Calculated properties

Within DFT (PBEsol), rutile TiO2 codoped with 1 Ca_Ti and 2 Ta_Ti per 16 f.u. (energetically most favorable arrangement found, no external stress, P1 space group, axes of the rutile parent cell with a ≤ b, single-domain fixed-cell response at 0 K) (remark: the same calculation in r2SCAN+rVV10 missed its lab check; the rutile cell can't hold a distortion that may lower it; functionals disagree on how polar it is; the cell is polar, so this may be a frozen ferroelectric's response; undoped rutile TiO2 comes out much too soft) is found to have a mean static dielectric constant ε_0 of 195, a static κ along the a axis of 143, a static relative permittivity along the b axis of 148 and a static k value in the c direction of 294.
Within r2SCAN+rVV10, 6.25 cat.% La + 6.25 cat.% Ga co-doped tetragonal ZrO2 (P42/nmc) with compensating O vacancies on 3.12% of O sites (unstressed, disorder represented by a single Zr28La2Ga2O62 quasirandom cell) (remark: this method missed its lab check; the tetragonal cell is distorted, and is tetragonal only on average) is found to have a mean static dielectric constant at fixed strain of 31.0, a smallest eigenvalue of the static ε_r tensor at zero strain change of 26.1, a middle principal static relative permittivity at fixed strain of 29.5 and a highest principal component of the static clamped-strain permittivity of 37.4.
Within r2SCAN+rVV10, Pca2₁ HfO2 with 6.25% Gd on cation sites and 3.12% F on anion sites (unstressed, disorder represented by a single Hf30Gd2O62F2 quasirandom cell) is found to have a mean static dielectric constant at fixed strain of 20.8, a static dielectric tensor component ε_11 at fixed strain, with 1 along the long axis a of 18.4, a static dielectric constant along b at fixed strain of 22.3 and a static dielectric constant parallel to the polarization axis c at constant strain of 21.7.
Within DFT-LDA, Fe-doped m-HfO2 (P21/c), 6.25 cat% Fe, with 1.56% compensating O vacancies (unstressed, disorder represented by a single Hf30Fe2O63 quasirandom cell) is found to have a mean static dielectric constant at fixed strain of 18.1, a smallest eigenvalue of the static ε_r tensor at zero strain change of 15.2, a middle principal static relative permittivity at fixed strain of 18.7 and a highest principal component of the static clamped-strain permittivity of 20.3.